First-principles data

Pd14PtZn (P4/mmm, no. 123) | r2SCAN | Drude plasma energy ħΩ_p: 4.97 eV | root-mean-square Fermi velocity: 3.41 ×10⁵ m/s | ρ·λ: 8.66 ×10⁻¹⁶ Ω m² | lowest Drude plasma frequency: 4.60 eV | maximum plasma frequency: 5.14 eV | ρλ along the most favorable axis: 8.23 ×10⁻¹⁶ Ω m²
Ba3Pt8Cu (R3m, no. 160) | r2SCAN | Drude plasma energy ħΩ_p: 3.75 eV | root-mean-square Fermi velocity: 4.11 ×10⁵ m/s | ρ·λ: 16.1 ×10⁻¹⁶ Ω m² | lowest Drude plasma frequency: 3.65 eV | maximum plasma frequency: 3.94 eV | ρλ along the most favorable axis: 13.7 ×10⁻¹⁶ Ω m²
Mg3WRh4 (P4/mmm, no. 123) | r2SCAN | Drude plasma energy ħΩ_p: 4.98 eV | root-mean-square Fermi velocity: 5.12 ×10⁵ m/s | ρ·λ: 10.7 ×10⁻¹⁶ Ω m² | lowest Drude plasma frequency: 2.58 eV | maximum plasma frequency: 5.82 eV | ρλ along the most favorable axis: 7.94 ×10⁻¹⁶ Ω m²
Cs3LiU2Te6 (C2/m, no. 12) | r2SCAN+rVV10 | Drude plasma energy ħΩ_p: 0.40 eV | root-mean-square Fermi velocity: 1.18 ×10⁵ m/s | ρ·λ: 400 ×10⁻¹⁶ Ω m² | lowest Drude plasma frequency: 0.06 eV | maximum plasma frequency: 0.57 eV | ρλ along the most favorable axis: 196 ×10⁻¹⁶ Ω m²
Sr2CaPt (Pnma, no. 62) | r2SCAN | Drude plasma energy ħΩ_p: 2.21 eV | root-mean-square Fermi velocity: 3.35 ×10⁵ m/s | ρ·λ: 36.0 ×10⁻¹⁶ Ω m² | lowest Drude plasma frequency: 1.73 eV | maximum plasma frequency: 2.48 eV | ρλ along the most favorable axis: 30.3 ×10⁻¹⁶ Ω m²
Mn5Ge3 (C2/c, no. 15) | r2SCAN | Drude plasma energy ħΩ_p: 3.17 eV | root-mean-square Fermi velocity: 3.15 ×10⁵ m/s | ρ·λ: 19.6 ×10⁻¹⁶ Ω m² | lowest Drude plasma frequency: 3.02 eV | maximum plasma frequency: 3.30 eV | ρλ along the most favorable axis: 19.2 ×10⁻¹⁶ Ω m²
CuSeS (Pmn21, no. 31) | r2SCAN | Drude plasma energy ħΩ_p: 4.65 eV | root-mean-square Fermi velocity: 5.76 ×10⁵ m/s | ρ·λ: 13.4 ×10⁻¹⁶ Ω m² | lowest Drude plasma frequency: 4.18 eV | maximum plasma frequency: 5.00 eV | ρλ along the most favorable axis: 11.6 ×10⁻¹⁶ Ω m²
HfZr2N3 (Immm, no. 71) | r2SCAN | Drude plasma energy ħΩ_p: 8.00 eV | root-mean-square Fermi velocity: 9.69 ×10⁵ m/s | ρ·λ: 7.77 ×10⁻¹⁶ Ω m² | lowest Drude plasma frequency: 7.05 eV | maximum plasma frequency: 8.84 eV | ρλ along the most favorable axis: 6.61 ×10⁻¹⁶ Ω m²
HoNiAl2 (Cmcm) | r2SCAN | Drude plasma energy ħΩ_p: 3.98 eV | root-mean-square Fermi velocity: 5.24 ×10⁵ m/s | ρ·λ: 17.3 ×10⁻¹⁶ Ω m² | lowest Drude plasma frequency: 3.14 eV | maximum plasma frequency: 4.83 eV | ρλ along the most favorable axis: 11.9 ×10⁻¹⁶ Ω m²
Ca3Pd2Sb2 (Pbcm, no. 57) | r2SCAN | Drude plasma energy ħΩ_p: 0.87 eV | root-mean-square Fermi velocity: 2.00 ×10⁵ m/s | ρ·λ: 140 ×10⁻¹⁶ Ω m² | lowest Drude plasma frequency: 0.72 eV | maximum plasma frequency: 1.04 eV | ρλ along the most favorable axis: 106 ×10⁻¹⁶ Ω m²
CaRhO3 (P6322, no. 182) | r2SCAN | Drude plasma energy ħΩ_p: 1.99 eV | root-mean-square Fermi velocity: 2.61 ×10⁵ m/s | ρ·λ: 33.2 ×10⁻¹⁶ Ω m² | lowest Drude plasma frequency: 0.16 eV | maximum plasma frequency: 3.44 eV | ρλ along the most favorable axis: 11.1 ×10⁻¹⁶ Ω m²
SrNiIn3 (I4mm, no. 107) | r2SCAN | Drude plasma energy ħΩ_p: 5.08 eV | root-mean-square Fermi velocity: 6.74 ×10⁵ m/s | ρ·λ: 13.6 ×10⁻¹⁶ Ω m² | lowest Drude plasma frequency: 5.02 eV | maximum plasma frequency: 5.12 eV | ρλ along the most favorable axis: 13.0 ×10⁻¹⁶ Ω m²
Nb2CrMn3 (R-3m, no. 166) | r2SCAN | Drude plasma energy ħΩ_p: 3.24 eV | root-mean-square Fermi velocity: 2.58 ×10⁵ m/s | ρ·λ: 13.7 ×10⁻¹⁶ Ω m² | lowest Drude plasma frequency: 3.04 eV | maximum plasma frequency: 3.61 eV | ρλ along the most favorable axis: 11.6 ×10⁻¹⁶ Ω m²
ScPd3Al2 (P4/mmm, no. 123) | r2SCAN | Drude plasma energy ħΩ_p: 5.79 eV | root-mean-square Fermi velocity: 6.69 ×10⁵ m/s | ρ·λ: 10.9 ×10⁻¹⁶ Ω m² | lowest Drude plasma frequency: 4.41 eV | maximum plasma frequency: 6.37 eV | ρλ along the most favorable axis: 8.77 ×10⁻¹⁶ Ω m²
Ni4PtIn (F-43m, no. 216) | r2SCAN | Drude plasma energy ħΩ_p: 4.75 eV | root-mean-square Fermi velocity: 3.74 ×10⁵ m/s | ρ·λ: 9.09 ×10⁻¹⁶ Ω m² | charge-current spin polarization Pj: 19 %
La3Cu4Au2 (C2/m) | r2SCAN | Drude plasma energy ħΩ_p: 4.68 eV | root-mean-square Fermi velocity: 5.57 ×10⁵ m/s | ρ·λ: 13.1 ×10⁻¹⁶ Ω m² | lowest Drude plasma frequency: 3.83 eV | maximum plasma frequency: 5.11 eV | ρλ along the most favorable axis: 11.1 ×10⁻¹⁶ Ω m²
Fe3Pd12Cu (P4/mmm, no. 123) | r2SCAN | Drude plasma energy ħΩ_p: 5.43 eV | root-mean-square Fermi velocity: 4.91 ×10⁵ m/s | ρ·λ: 11.0 ×10⁻¹⁶ Ω m² | lowest Drude plasma frequency: 5.29 eV | maximum plasma frequency: 5.50 eV | ρλ along the most favorable axis: 10.2 ×10⁻¹⁶ Ω m²
Sr2NiCu6Zn (C2/m, no. 12) | r2SCAN | Drude plasma energy ħΩ_p: 3.49 eV | root-mean-square Fermi velocity: 4.28 ×10⁵ m/s | ρ·λ: 18.7 ×10⁻¹⁶ Ω m² | lowest Drude plasma frequency: 2.84 eV | maximum plasma frequency: 4.04 eV | ρλ along the most favorable axis: 15.2 ×10⁻¹⁶ Ω m²
Ba3Cu2O6 (I4/mmm, no. 139) | r2SCAN | Drude plasma energy ħΩ_p: 1.22 eV | root-mean-square Fermi velocity: 2.16 ×10⁵ m/s | ρ·λ: 73.4 ×10⁻¹⁶ Ω m² | lowest Drude plasma frequency: 0.44 eV | maximum plasma frequency: 1.46 eV | ρλ along the most favorable axis: 51.7 ×10⁻¹⁶ Ω m²
Ca3Ni4In7 (C2/m, no. 12) | r2SCAN | Drude plasma energy ħΩ_p: 3.60 eV | root-mean-square Fermi velocity: 4.58 ×10⁵ m/s | ρ·λ: 18.7 ×10⁻¹⁶ Ω m² | lowest Drude plasma frequency: 2.84 eV | maximum plasma frequency: 4.57 eV | ρλ along the most favorable axis: 12.2 ×10⁻¹⁶ Ω m²
Ti3Nb2Zn3 (Immm, no. 71) | r2SCAN | Drude plasma energy ħΩ_p: 3.13 eV | root-mean-square Fermi velocity: 2.97 ×10⁵ m/s | ρ·λ: 15.8 ×10⁻¹⁶ Ω m² | lowest Drude plasma frequency: 1.88 eV | maximum plasma frequency: 4.24 eV | ρλ along the most favorable axis: 8.83 ×10⁻¹⁶ Ω m²
Ti3NbAu2C2 (P3m1, no. 156) | r2SCAN | Drude plasma energy ħΩ_p: 3.00 eV | root-mean-square Fermi velocity: 2.56 ×10⁵ m/s | ρ·λ: 15.5 ×10⁻¹⁶ Ω m² | lowest Drude plasma frequency: 2.74 eV | maximum plasma frequency: 3.13 eV | ρλ along the most favorable axis: 14.6 ×10⁻¹⁶ Ω m²
Pr2Co2I (P63/mmc, no. 194) | r2SCAN+rVV10 | Drude plasma energy ħΩ_p: 2.20 eV | root-mean-square Fermi velocity: 2.99 ×10⁵ m/s | ρ·λ: 34.6 ×10⁻¹⁶ Ω m² | lowest Drude plasma frequency: 1.58 eV | maximum plasma frequency: 2.45 eV | ρλ along the most favorable axis: 29.1 ×10⁻¹⁶ Ω m²
ZrV8W3 (P3m1, no. 156) | r2SCAN | Drude plasma energy ħΩ_p: 3.02 eV | root-mean-square Fermi velocity: 3.12 ×10⁵ m/s | ρ·λ: 17.4 ×10⁻¹⁶ Ω m² | lowest Drude plasma frequency: 2.06 eV | maximum plasma frequency: 3.40 eV | ρλ along the most favorable axis: 14.0 ×10⁻¹⁶ Ω m²
CoInGa2 (Cmcm, no. 63) | r2SCAN | Drude plasma energy ħΩ_p: 4.15 eV | root-mean-square Fermi velocity: 5.38 ×10⁵ m/s | ρ·λ: 16.5 ×10⁻¹⁶ Ω m² | lowest Drude plasma frequency: 3.00 eV | maximum plasma frequency: 4.79 eV | ρλ along the most favorable axis: 13.0 ×10⁻¹⁶ Ω m²
Ag4HgCl7 (P-1, no. 2) | r2SCAN+rVV10 | Drude plasma energy ħΩ_p: 1.57 eV | root-mean-square Fermi velocity: 2.50 ×10⁵ m/s | ρ·λ: 54.4 ×10⁻¹⁶ Ω m² | lowest Drude plasma frequency: 0.19 eV | maximum plasma frequency: 2.65 eV | ρλ along the most favorable axis: 19.7 ×10⁻¹⁶ Ω m²
TaNb6W (P4/mmm, no. 123) | r2SCAN | Drude plasma energy ħΩ_p: 7.97 eV | root-mean-square Fermi velocity: 6.00 ×10⁵ m/s | ρ·λ: 4.95 ×10⁻¹⁶ Ω m² | lowest Drude plasma frequency: 7.85 eV | maximum plasma frequency: 8.22 eV | ρλ along the most favorable axis: 4.79 ×10⁻¹⁶ Ω m²
Ba5In2As (I4/mcm) | r2SCAN | Drude plasma energy ħΩ_p: 1.88 eV | root-mean-square Fermi velocity: 3.20 ×10⁵ m/s | ρ·λ: 48.4 ×10⁻¹⁶ Ω m² | lowest Drude plasma frequency: 1.21 eV | maximum plasma frequency: 2.14 eV | ρλ along the most favorable axis: 39.3 ×10⁻¹⁶ Ω m²
Ba2Rh4Sb3As (P-4m2) | r2SCAN | Drude plasma energy ħΩ_p: 3.78 eV | root-mean-square Fermi velocity: 4.82 ×10⁵ m/s | ρ·λ: 17.6 ×10⁻¹⁶ Ω m² | lowest Drude plasma frequency: 2.24 eV | maximum plasma frequency: 4.35 eV | ρλ along the most favorable axis: 13.2 ×10⁻¹⁶ Ω m²
Sc4TiPd5 (P4/mmm, no. 123) | r2SCAN | Drude plasma energy ħΩ_p: 5.25 eV | root-mean-square Fermi velocity: 4.97 ×10⁵ m/s | ρ·λ: 9.70 ×10⁻¹⁶ Ω m² | lowest Drude plasma frequency: 3.99 eV | maximum plasma frequency: 5.78 eV | ρλ along the most favorable axis: 8.32 ×10⁻¹⁶ Ω m²
LaC2 (C2/c) | r2SCAN | Drude plasma energy ħΩ_p: 4.49 eV | root-mean-square Fermi velocity: 6.86 ×10⁵ m/s | ρ·λ: 17.8 ×10⁻¹⁶ Ω m² | lowest Drude plasma frequency: 3.46 eV | maximum plasma frequency: 5.12 eV | ρλ along the most favorable axis: 14.2 ×10⁻¹⁶ Ω m²
Ni6SiS2 (I4mm) | r2SCAN | Drude plasma energy ħΩ_p: 2.15 eV | root-mean-square Fermi velocity: 2.20 ×10⁵ m/s | ρ·λ: 26.2 ×10⁻¹⁶ Ω m² | lowest Drude plasma frequency: 0.86 eV | maximum plasma frequency: 2.56 eV | ρλ along the most favorable axis: 18.6 ×10⁻¹⁶ Ω m²